DFT results

crystal  symmetry  functional  result
Mo$_3$La$_2$O$_{12}$  P$\bar{4}$2$_1$m, no. 113  DFT-r2SCAN  average La Bader charge 2.32 e; average Mo Bader charge 2.74 e; average O Bader charge -1.07 e
GaAg$_4$Te$_5$  I4/m, no. 87  r2SCAN+rVV10  number of electrons in occupied 4d states per Ag atom 9.8; silver 4d band centre (filled states only, Fermi level at zero) -4.57 eV; number of electrons in occupied 4s states per Ga atom 1.3; gallium 4s band centre (filled states only, Fermi level at zero) -6.43 eV; number of electrons in occupied 4p states per Ga atom 1.9; number of electrons in occupied 5s states per Te atom 1.8
PtZn5  Cmmm  DFT-r2SCAN  volume-specific absorption cross-section σ$_{abs}$/V of a small sphere in H₂O (400–700 nm) 15 μm²/μm³; volume-specific absorption cross-section σ$_{abs}$/V of a small sphere in H₂O (700–1350 nm) 3.1 μm²/μm³
MnVB$_3$  Cmcm, no. 63  r2SCAN with spin–orbit coupling  magnetocrystalline anisotropy coefficient 0.40 MJ/m³; magnetic anisotropy ΔE 0.10 meV per magnetic atom
CuMg$_2$As$_2$O$_8$  P$\bar{1}$, no. 2  DFT-r2SCAN  G 42.8 GPa; Young's modulus of elasticity 109 GPa; negative ratio of transverse to axial strain 0.27; crystallographic density D$_x$ 4.17 g/cm³; bulk modulus under hydrostatic loading 70.8 GPa; Ranganathan–Ostoja-Starzewski anisotropy index 1.4
WRh4Pt4  I4/mmm  DFT-r2SCAN  number of electrons in occupied 5d states per W atom 4.7; tungsten 5d band centre (filled states only, Fermi level at zero) -3.93 eV; number of electrons in occupied 4d states per Rh atom 8.2; rhodium 4d band centre (filled states only, Fermi level at zero) -2.85 eV; number of electrons in occupied 5d states per Pt atom 8.8; platinum 5d band centre (filled states only, Fermi level at zero) -4.12 eV
NpHgRb$_2$Br$_6$  R3, no. 146  r2SCAN+U  local magnetic moment on Np 3.00 μB
PuYRbCl$_6$  P$\bar{3}$1c, no. 163  r2SCAN+rVV10  distance to the convex hull 64 meV per atom; cohesive energy (E$_{coh}$) 4.33 eV atom⁻¹; crystallographic density D$_x$ 3.50 g/cm³; formation energy with SOC -2.432 eV atom⁻¹
CsKSe  Pnma  r2SCAN+rVV10  size of the K NMR quadrupolar coupling C$_Q$ 1.03 MHz; maximum potassium nuclear quadrupole resonance (NQR) frequency 0.537 MHz; EFG V$_{zz}$ (Se) 0.78 ×10²¹ V/m²; η$_Q$(Se) 0.34
LuPSe$_4$  P$\bar{1}$, no. 2  r2SCAN+rVV10  distance to the convex hull 0.0 meV per atom; cohesive energy (E$_{coh}$) 4.08 eV atom⁻¹; crystallographic density D$_x$ 5.50 g/cm³
SnRh$_2$Hf$_2$  P4/mbm, no. 127  DFT-r2SCAN  L* 75; color coordinate a* 0.00; b* coordinate in CIELAB colour space 0.00; C* 0.00
PtRhMg$_4$Ge$_2$  P$\bar{6}$m2, no. 187  DFT-r2SCAN  plasma frequency 4.57 eV; √⟨v_F²⟩ 9.15 ×10⁵ m/s; resistivity–mean free path product (ρλ) 21.9 ×10⁻¹⁶ Ω m²; lowest plasma frequency ω$_p$ 0.91 eV; highest plasma frequency ω$_p$ in any direction 5.57 eV; resistivity–mean free path product along the best axis 14.9 ×10⁻¹⁶ Ω m²